Calculated properties

When SiH3N(CH3)2(ad) → SiH2N(CH3)2(ad) + H(ad) on Ni/Si-terminated NiSi(111) precovered with PF3 at 2.6 × 10¹⁴ cm⁻² (cell cross-section 1.16 nm^2) is calculated with RPBE//rev-vdW-DF2 (remark: the saddle has no imaginary mode on a rigid slab; the layer rearranges into a higher form than its reference, and a lower one may exist), the transition-state energy referenced to the vapor-phase reactant is 1.01 eV.
We ran optB88-vdW//rev-vdW-DF2 on NH2* on Ir(211) with C5H5 preadsorbed at 1.6 nm⁻² (cell cross-section 1.82 nm^2) (remark: the same calculation in rev-vdW-DF2 missed its lab check on clean surfaces; the clean surface's cell may differ in width) and found that its ΔΔE_ads vs. clean surface (positive = weaker binding) is 0.18 eV.
When Ge on Al's site next to La on Al's site in alpha-Al2O3 (R-3c) (charge 0, spin 1/2, about C1 symmetry, nucleus: Al with 6 O at 1.80 to 2.01 Å, 3.03 Å from the atom with the most spin) is calculated with PBEsol on HSE06 geometries (remark: this charge is never the stable one), the e²qQ/h of ²⁷Al is 5.55 MHz and the atomic spin population (Voronoi partitioning) is 0.000 electrons.
When potassium tantalum oxide (No. 221) (cubic perovskite, [111] uniaxial-stress tensile loading, transverse and shear stresses relaxed) is calculated with PBEsol (remark: past the first instability in r2SCAN), the Cauchy stress at 60% tensile strain is 70.1 GPa.
We ran ωB97M-V//ωB97X-D3(BJ) on the entrance-channel complex of the gas-phase InHCl2 + AlH3 → InH2Cl + AlH2Cl exchange reaction (spin multiplicity 1) (remark: not checked against measurements) and found that its ΔH(298 K) relative to separated reactants is -73.8 kJ mol⁻¹.
When a Zn atom (bonded to 4 O; to 5 O without the defect; 2.53 Å from the defect) at an O vacancy (charge +2; the missing O was bonded to 1 In, 1 Ga and 2 Zn; nearest metals Ga at 2.0 Å, Zn at 2.1 Å, Zn at 2.5 Å, In at 2.7 Å and Ga at 3.5 Å) in a-In–Ga–Zn–O with cation ratio In:Ga:Zn = 1:3:2 is calculated with LAK on r2SCAN geometries (remark: such values missed their lab check; a learned potential made the glass; includes a lasting rearrangement of the glass), the ⁶⁷Zn quadrupolar coupling constant C_Q is -18.9 MHz.
When Hf on Si's site next to S on O's site in α-quartz SiO2 (P3221) (charge +3, spin 1/2, about C1 symmetry, nucleus: O with 1 S at 1.58 Å and 1 Si at 1.74 Å, 1.58 Å from the atom with the most spin) is calculated with PBEsol on HSE06 geometries, the isotropic part of the ¹⁷O hyperfine tensor is -9.64 MHz, the axial component of the ¹⁷O hyperfine tensor, (A∥ − A_iso)/2 is -31.1 MHz, the ¹⁷O quadrupolar coupling constant C_Q is -9.03 MHz and the atomic spin population (Voronoi partitioning) is 0.180 electrons.
When an O atom (bonded to 1 Si at 1.65 Å and 2 Ga at 1.98 to 2.00 Å; 3.0 Å from the defect's centre; 0.6 Å into the amorphous SiO2 from the interface at the Ga face (0001) of GaN) at an N vacancy with added O (charge +1; 1.3 Å into the GaN from the interface at the Ga face (0001) of GaN) in a stack of GaN/SiO2 heterostructure formed on the polar surfaces of GaN is calculated with r2SCAN ΔSCF on HSE06 geometries (remark: atoms' shifts narrowly missed their lab check; one small model of the interface), the O 1s binding energy shift with respect to the same atom without the defect is 0.76 eV.
We ran RPBE on Si substituting for Ti at the coincidence interface of C54 TiSi2(001) with Ti-terminated TiN(111) (a single antisite atom per 1.38 nm², 7:19 in-plane cell ratio, misoriented by 4.2°, TiN strained -3.1%/-3.6%, shortest axis taken as a and longest as c) (remark: the same calculation in r2SCAN missed its lab check; an idealized interface, with no sites tried inside the TiN; the host has moments that may be an artifact; the interface was relaxed in a higher electronic state; may depend strongly on the coverage; the conductor would break within itself first) and found that its Rice–Wang cohesion change ΔW_sep per antisite atom on the TiN fracture surface (negative means embrittling, positive means strengthening) is -0.46 eV.
When the reaction Zr-O + H2 → Zr-H + H-O of one molecule with one Zr-O bond in glassy Zr2Al2O7 (for a single typical 2.21 Å bond, target Zr 7-fold coordinated by O, leaving O attached to 2 Al and 1 Zr at 97° and 139° to the bond) is calculated with r2SCAN+rVV10 (remark: a learned potential made the glass; other bonds change too; the attacked bond doesn't fully break), the ZPE-corrected minus uncorrected reaction energy (both measured from the free gas and the empty glass) is 0.27 eV.
When the splitting of the germanium model compound Ge(GeH3)3-GeH3 at the Ge-Ge bond by the NH2O⁻ anion in water (adduct-free direct pathway, 1 M etchant, 3 added explicit waters) is calculated with r2SCAN-D4/SMD//B3LYP-D4 (remark: this method missed its lab check), the ΔG_RC relative to isolated reactants (T = 25 °C) is 25.5 kJ mol⁻¹, the relative free energy of the post-cleavage intermediate carrying a new group on its center (25 °C, sum of isolated reactants set to zero) is 90.8 kJ mol⁻¹, the relative free energy of the second transition structure (H transfer) at 25 °C, with the sum of the isolated reactants set to zero is 123.0 kJ mol⁻¹ and the free energy of the product complex with respect to the isolated reactants at 25 °C is 60.7 kJ mol⁻¹.
When a C(As) center in luzonite Ga3AlAs4 (atomically ordered alloy, growth limit most favourable to defect formation, carbon and arsenic chemical potentials of 0 and -0.86 eV, respectively, measured from the elements) is calculated with r2SCAN with HSE06 band edges + a hydrogenic model with r2SCAN's band mass (remark: not checked against measurements), the formation energy at the VBM for charge state 0 is 2.17 eV.
When the Y(Zr)-F(i) associate in monoclinic zirconium oxide (defect charge of -2) is calculated with r2SCAN (remark: such values missed their lab check, which had only other elements), the Zr 3d binding energy shift relative to defect-free bulk in the initial-state approximation (single atom 2.8 Å from the defect centre) is -0.31 eV and the Zr 3d binding energy shift relative to defect-free bulk in the initial-state approximation (single atom 3.2 Å from the defect centre) is -0.20 eV.
When Sr/Nb co-substituted Pca2₁ ZrO2 (Sr on 6.25% of cation sites, Nb on 12.5% of cation sites) (relaxed lattice parameters and positions (zero stress), one Zr26Nb4Sr2O64 SQS, no configurational averaging) is calculated with r2SCAN+rVV10 (remark: not checked against measurements), the mean high-frequency relative permittivity is 5.15.
When the reaction MoCl4* → MoCl3* + Cl* on Mo(110) precovered with 3.6 C2H5 per nm² (1.12 nm² cell) is calculated with RPBE//rev-vdW-DF2 (remark: it may split as it lands; further bonds break past the saddle; the top lies below the separated reactants or products), the activation energy (E_a) relative to the adsorbed reactant state is -0.06 eV.
When the reaction Hf(CH3)2* + H* → Hf(CH3)* + CH4* on Si-terminated HfSi(210) (axes b < c < a) is calculated with rev-vdW-DF2 (remark: this method puts whole depositions too far uphill), the reaction energy relative to isolated adsorbed species, without coadsorbate interactions is 0.43 eV.
We ran PBEsol on perovskite SrHfO3:C (1 C_Hf per 8 f.u.) (stress-free cell, P1, pseudocubic setting with a ≤ b ≤ c) (remark: not checked against measurements) and found that its lattice parameter a is 4.062 angstrom, its unit-cell edge length b is 4.063 angstrom, its c is 4.079 angstrom, its volume per f.u. is 67.30 Å3, its average M–X–M angle between connected octahedra is 154.7 ° and its maximum deviation of the cell angles from 90° is 1.0 °.
We ran RPBE//rev-vdW-DF2 on the reaction Cu(acac)2* → Cu(acac)* + acac* on Al-terminated θ-CuAl2(001) precovered with 1.6 CH3CH(CH2)CH3 per nm² (1.83 nm² cell, acac: acetylacetonate) (remark: the surface itself rearranges; a bond is so stretched that an adsorbate may be little more than its pieces; the layer rearranges into a lower form than its reference; an adsorbed state may be short-lived; it may split as it lands; counts from the reactant's rearranged layer) and found that its activation energy (E_a) relative to the adsorbed reactant state is 0.05 eV.
We ran r2SCAN on Si:V (Fd-3m, [V] = 7.7×10²⁰ cm⁻³, 1.56% of Si sites) (periodically repeated neutral dopants, lattice constants fixed at the undoped r2SCAN values, no SOC) (remark: not checked against measurements; its carriers are neither clearly free nor bound; the valence band edge is ill-defined) and found that its V d-band center (minority spin, in the conduction band) relative to the valence band maximum is 2.26 eV, its lower band edge of the minority-spin V d states inside the conduction band, above E_V is 1.52 eV, its top of the minority-spin V d-derived conduction-band states, measured from the valence band maximum is 3.25 eV, its occupation of the minority-spin V d state in the CB is 0.0 % and its V site projection of the spin-minority V d-derived conduction-band state is 36 %.
We ran DD-PBE0 on HSE06 geometries on the F(O)-Sr(La) associate in hexagonal lanthanum(III) oxide (charge +1, spin 1/2, on the O site with 6 La at a mean 2.73 Å, about C1 symmetry, nucleus: La with 7 O at 2.31 to 2.81 Å, 2.81 Å from the atom with the most spin) (remark: a lower, rearranged state exists; the isotropic part lacks core polarization) and found that its A_iso(¹³⁹La) is -22.2 MHz and its ¹³⁹La dipolar hyperfine term A_dip (A∥ = A_iso + 2A_dip) is 5.29 MHz.
We ran TASK on interstitial-type Ga defect near the boundary of non-crystalline Al2O3 on non-crystalline InGaZn4O7 (located 1.0 Å inside the amorphous InGaZn4O7 layer from interface 1, coordinated by 5 O at charge +3 and by 3 O + 1 Zn at charge +1) (remark: one site in one model; one charge is only metastable; includes a wider rearrangement of the stack; the defect moves or rebonds away from this site; the same calculation in HSE06 missed its lab check) and found that its E(+3/+2) − E_V, with E_V of amorphous InGaZn4O7 is 3.10 eV.
We ran r2SCAN+rVV10 on a gain peak (mostly the antisymmetric C-H stretch of CH3 bonded to Si) in the infrared difference spectrum (after less before, reacting groups only, field normal to the surface, 20 cm-1 line width) of the step SiH3CH3(g) → SiH2CH3* + H* (at the two atoms of one dimer (bare Ge and bare Ge)) on (001) face of silicon (2×1 structure, rest of the surface covered with H) (supercell cross-section 2.4 nm²) (remark: not checked against measurements; the product may have lower forms) and found that its gain in integrated IR intensity per cell, taken as that of one line of matching height is 3.5 km/mol.
When Zn substituting for Al at the coincidence interface of Al-terminated θ-CuAl2(001) with two sheets of graphene (a single solute atom per 1.08 nm², 3:20 in-plane cell ratio, misoriented by 15°, graphene strained 3.5%/-0.4%) is calculated with r2SCAN+rVV10 (remark: the same calculation in r2SCAN missed its lab check; an idealized interface, with no sites tried inside the graphene), the change in ideal work of separation per segregant atom, Rice-Wang thermodynamic model, segregant on the CuAl2 fracture surface (negative if embrittling) is -0.01 eV and the ΔW_sep (solute on the CuAl2 fracture surface) is 0.00 J/m².
We ran r2SCAN+rVV10 on monoclinic (P21/c) HfO2 with Se on 1.56% of the anion sites (stress-free, Hf32O63Se cell) (remark: not checked against measurements) and found that its total energy relative to the ferroelectric orthorhombic phase (Pca21) is -50.8 meV per formula unit.
We ran PBE0-D3(BJ) on r2SCAN+rVV10 geometries on the reaction Zn-O + HF → Zn-F + H-O of one molecule with one Zn-O bond in glassy ZnSnO3 (reaction at one typical 1.99 Å bond, where the attacked Zn has 4 O ligands and the departing O binds 4 Zn at 90°, 109° and 113° to that bond) (remark: a learned potential made the glass; the molecule falls apart with no barrier) and found that its calculated supercell band gap at Γ in the product state is 3.11 eV.
When an O atom (bonded to 4 Zn; 3.66 Å from the defect) at interstitial H (charge +1; as a hydroxyl; nearest metals In at 2.6 Å, In at 2.7 Å, In at 3.0 Å, In at 3.1 Å and In at 3.1 Å) in a-In-Zn-O (cation ratio In:Zn = 2:1) is calculated with r2SCAN (remark: not checked against measurements; a learned potential made the glass; includes a lasting rearrangement of the glass; without the cell's charged background, about 0.2 eV higher per unit of positive charge; with the core hole its sign may differ), the O 1s binding energy shift without final-state effects, relative to the O average in the defect-free film is -0.04 eV and the initial-state oxygen 1s core-electron binding energy minus that of the same atom without the defect is -0.02 eV.
We ran r2SCAN+rVV10 on (Sc, P) co-doped anatase TiO2 (1 Sc_Ti + 1 P_Ti in 16 f.u.) (most stable of the configurations tested, unstressed, P1 space group, axes in the ideal anatase setting with a ≤ b) (remark: not checked against measurements; includes local shifts around the defects) and found that its mean polar displacement Δ_Ti along a is 0.001 angstrom, its mean polar off-centring of titanium along the b axis is 0.005 angstrom and its mean polar displacement Δ_Ti along c is 0.007 angstrom.
We ran HSE06 on the Si(Hf)-V(O) associate in hafnium zirconate (No. 7) (polar orthorhombic phase, Hf and Zr in alternate (001) planes, charge +1, spin 1/2, on the O site with 2 Hf and 2 Zr at a mean 2.19 Å, about C1 symmetry, nucleus: Zr with 6 O at 2.04 to 2.26 Å, 3.49 Å from the atom with the most spin) (remark: hardly checked against measurements for such a metal; this charge is never the stable one; much of the isotropic part may be the PAW potential's error; the isotropic part is numerically unsure by about 3 MHz; the orbital term is left out, and may be large; the isotropic part lacks core polarization) and found that its A(⁹¹Zr) principal value (smallest in magnitude) is -36.3 MHz, its A(⁹¹Zr) principal value (middle in magnitude) is -45.8 MHz and its ⁹¹Zr principal hyperfine coupling constant of largest magnitude is -80.6 MHz.
When the etch step XeF2(g) → F (on 1 C) + XeF (on 1 C) (XeF2 breaking its Xe-F bond) on bare diamond(100) with symmetric dimers (2×1) (supercell cross-section 1.01 nm²) is calculated with r2SCAN+rVV10 (remark: its k-points omit Γ, so the gap may be too wide; r2SCAN+rVV10's magnetism here may be an artefact), the slab valence band maximum (VBM) including surface states, relative to vacuum, before reaction is -5.95 eV and the energy of the lowest unoccupied state of the initial slab, referenced to vacuum is -4.12 eV.
We ran r2SCAN on a freestanding 0.62-nm-thick (110)-oriented thin film of Al2Sc (No. 227) (5-layer slab, Al-terminated on both sides) (remark: magnetic here, unlike the bulk, perhaps spuriously; functionals differ widely on its moments) and found that its maximum magnetic moment per atomic site is 0.10 μ_B, its lowest site magnetic moment (largest moment taken as positive) is 0.00 μ_B and its signed sum of atomic magnetic moments in the 14-atom cell is 0.40 μ_B.
We ran LAK on r2SCAN geometries on an O atom (bonded to 2 In and 1 Ga; 3.03 Å from the defect) at an O vacancy (charge 0; the missing O was bonded to 1 In and 2 Ga; nearest metals Ga at 1.6 Å, In at 1.7 Å, Ga at 1.9 Å, Ga at 3.0 Å and Ga at 3.4 Å) in a-In-Ga-O (cation ratio In:Ga = 1:2) (remark: such values missed their lab check; a learned potential made the glass) and found that its ¹⁷O NMR quadrupolar coupling parameter C_Q is 3.84 MHz.
When an O atom (bonded to 1 In and 3 Zn at 1.96 to 2.12 Å) in a-In-Zn-O (cation ratio In:Zn = 1:5) (undefected host, quenched structure no. 6) is calculated with r2SCAN (remark: such values missed their lab check; a learned potential made the glass; the sign means little, as η is near 1), the ¹⁷O NMR quadrupolar coupling parameter C_Q is 1.02 MHz and the EFG asymmetry parameter η is 0.95.